When a Si atom (bonded to 4 O at 1.59 to 1.62 Å; 1.7 Å into the amorphous SiO2 from the Si/SiO2 interface at the channel's upper face) in a stack of La-doped HfO2/SiO2 on Si(001) is calculated with HSE06 ΔSCF (remark: atoms' shifts narrowly missed their lab check; one small model of the interface; the frozen core made Si's shifts 12% too large in test molecules; includes this model's interface dipole), the Si 2p core-level shift with respect to the mean binding energy in the silicon interior is 3.70 eV. When the reaction phenol → OPh* + H* (by O-H scission, opening one of the surface's Si-O bonds) on methylated amorphous SiO2 (a model of SiOCH), with 2.8 Si-CH3 and 1.4 OH per nm² (1.45 nm² cell) is calculated with r²SCAN+rVV10 (remark: one patch of a glass that a learned potential made; the slab may have a lower form), the H–O separation at the saddle point for the bond that forms is 1.21 Å, the O–Si separation at the saddle point for the bond that forms is 1.83 Å, the O–H separation at the saddle point for the bond that breaks is 1.21 Å, the O–Si separation at the saddle point for the bond that breaks is 1.85 Å, the lower bound on the imaginary frequency of the transition state is 970 1/cm and the zero-point energy difference between the transition state and the separated reactants is -0.08 eV. We ran LAK on r²SCAN geometries on an O atom (bonded to 1 In and 2 Ga; 3.08 Å from the defect) at interstitial H (charge +1; as a hydroxyl; nearest metals Ga at 2.3 Å, Zn at 2.5 Å, Ga at 2.5 Å, Ga at 2.5 Å and Zn at 2.8 Å) in amorphous In-Ga-Zn oxide (In:Ga:Zn = 1:4:1) (remark: such values missed their lab check; a learned potential made the glass) and found that its ¹⁷O QCC (C_Q) is 4.82 MHz. When an iron interstitial in germanium-I (charge-state-specific ground-state geometry) is calculated with HSE06, the algebraically smallest eigenvalue of Pij, the elastic dipole tensor, in the +1 charge state with EF at the valence-band edge (positive if the crystal expands) is 3.9 eV, the middle of the three eigenvalues of the elastic dipole P, charge state q = +1, Fermi level pinned at the VBM, P > 0 for expansion is 3.9 eV and the highest principal component of the elastic dipole tensor, P_max (charge state +1, Fermi level at the valence band maximum, positive for expansion of the host) is 5.1 eV. When P on C's site in B4C in Cm (on the 2a site with 6 B neighbours at a mean 1.74 Å) is calculated with DD-RSH-CAM, the r_min(P–B), charge state q = +1 is 1.82 Å, the off-center distance of the P dopant, charge state +1 is 0.12 Å, the r_min(P–B), charge state q = -1 is 1.80 Å, the off-center distance of the P dopant, charge state -1 is 0.52 Å, the r_min(P–B), charge state q = -3 is 1.86 Å and the off-center distance of the P dopant, charge state -3 is 0.68 Å. When w-Al0.67Sc0.33N:B with B at 16.7% of cation sites ((0001) growth plane, -3% biaxial strain, one quasi-random Al24Sc16B8N48 simulation cell, free of domain walls) is calculated with LDA (remark: not checked against measurements), the elastic constant C11 is 290 GPa, the elastic constant C12 is 169 GPa, the elastic constant C13 is 142 GPa, the elastic constant C33 is 257 GPa and the elastic constant C44 is 73 GPa. We ran r²SCAN+rVV10//rev-vdW-DF2 on Si-terminated CoSi2(111): SiCl3OC(CH3)(CHC(CH3)(O))* -> SiCl2OC(CH3)(CHC(CH3)(O))* + Cl* (remark: the same calculation in rev-vdW-DF2 missed its lab check) and found that its apparent activation barrier, referenced to the gas-phase reactant is -0.40 eV. When w-AlN:Gd with Gd at 41.7% of cation sites (unstressed single-domain crystal, disorder represented by a single Al28Gd20N48 quasirandom cell) is calculated with PBEsol (remark: not checked against measurements), the piezoelectric modulus e33 is 1.98 C/m², the piezoelectric modulus e31 is -0.71 C/m², the piezoelectric modulus e15 is -0.43 C/m² and the e31,f piezoelectric coefficient of a substrate-clamped film is -1.89 C/m². When polar orthorhombic (Pca21) ZrO2 with Sc on 6.25% of the cation sites and compensating vacancies on 1.56% of the O sites ((001) film at 0% biaxial strain, one quasi-random Zr30Sc2O63 cell, uniform polarization reversal with the polar and spacer layers swapping roles) is calculated with PBEsol (remark: not checked against measurements), the ΔEsw (switching barrier) is 35.6 meV per formula unit, the total energy change on polarization reversal with the dopant configuration frozen is 13.0 meV per formula unit and the Psp (half the switching charge along c) is 49.8 μC/cm². When a parallel bilayer of WSe2 sliding from AbA BcB to AbA CaC stacking (under a vertical pressure of 1 GPa, sites lettered from the bottom, anions in capitals) is calculated with r²SCAN+rVV10 (remark: not checked against measurements), the lattice parameter fixed to that of the isolated monolayer is 3.303 Å, the shift in the vacuum electrostatic potential step, Δ(V_above − V_below) is 123.4 mV, the out-of-plane 2D switchable polarisation (magnitude of ΔPz/2) is 0.546 pC/m, the sliding activation barrier Ea is 20.39 meV per unit cell, the lateral sliding barrier divided by the in-plane cell area is 2.158 meV/Å² and the interlayer shear strength is 568 MPa. We ran rev-vdW-DF2 on N2/NiAl(110) with mixed Al/Ni termination (remark: this method missed its lab check) and found that its binding energy to the surface (negative if bound) is -0.16 eV and its E_form using NH3 gas and H2 gas as references is 1.53 eV. We ran harmonic transition-state theory on RPBE//rev-vdW-DF2 on conversion of the ring species cyclo[CH2CH2CH2CHCH]* to cyclo[CH2CH2CHCHCH]* with release of H* onto Rh(111) and found that its log10(k1/s⁻¹), forward step, T = 200 °C is 7.6, its log10(k1/s⁻¹), forward step, T = 300 °C is 8.5, its log10(k1/s⁻¹), forward step, T = 400 °C is 9.2, its log10(k_rev/s⁻¹) at 300 °C, per site at unit coverages is 7.3 and its base-10 logarithm of the reactive sticking coefficient at 300 °C is -7.8. We ran PBEsol on w-Al0.67Sc0.33N:B with B at 2.08% of cation sites (unstressed single-domain crystal, disorder represented by a single Al31Sc16BN48 quasirandom cell) (remark: not checked against measurements) and found that its piezoelectric modulus e33 is 2.84 C/m², its piezoelectric modulus e31 is -0.79 C/m², its piezoelectric modulus e15 is -0.25 C/m² and its e31,f piezoelectric coefficient of a substrate-clamped film is -2.84 C/m². We ran HSE06 ΔSCF on r²SCAN+rVV10 geometries on a surface Hf atom (bonded to 6 O, and to F of the adsorbate; 1.0 Å below the adsorbate-free surface's top heavy atom; one of 2 alike) beside the adsorbed product of the step MoF6 → MoF5* + F* on bare monoclinic HfO2(-111) (coverage 0.76 per nm²) (remark: its lab check passed, but had no case like this; its calibration, in a metal, may not carry over; the product may have lower forms; less sure for a transition metal in a compound) and found that its Hf 4f7/2 binding energy (referenced to the vacuum level of the adsorbate-free surface, calibrated to one measured line) is 22.03 eV. When an O atom (bonded to 2 In and 1 Ga; to 3 In and 1 Ga without the defect; 2.32 Å from the defect) at an O vacancy (charge +2; the missing O was bonded to 1 In and 2 Ga; nearest metals Ga at 2.0 Å, Ga at 2.1 Å, In at 2.2 Å, Ga at 3.2 Å and In at 3.2 Å) in amorphous In-Ga-O with In:Ga = 3:1 is calculated with r²SCAN (remark: not checked against measurements; a learned potential made the glass; without the cell's charged background, about 0.2 eV higher per unit of positive charge; with the core hole its sign may differ), the O 1s XPS binding energy shift (initial-state approximation) referenced to the mean of all O sites in the defect-free film is 0.09 eV and the initial-state chemical shift of the O 1s XPS binding energy from the same atom's defect-free value is -0.37 eV. When a Si dangling bond (backed by three C) near the interface of SiO2 on the polar faces of 4H-SiC (0.8 Å into the 4H-SiC from interface 1, the Si face, (0001), of 4H-SiC against SiO2, total charge 0, reaction: Si-H + H2O → Si-OH + H2) is calculated with RPBE (remark: one path at one site in one model; not checked against measurements), the initial-state energy relative to the isolated neutral passivated site and gas-phase H2O is 0.24 eV, the relative energy of the transition structure (zero: neutral passivated defect alone + gaseous H2O) is 2.14 eV and the final-state energy relative to the isolated neutral passivated site and gas-phase H2O is 0.28 eV.